Computed values

DFT (PBEsol) gives Au2Ga2SeTe3 in C2 a volume per atom of 28.1 Å³/atom.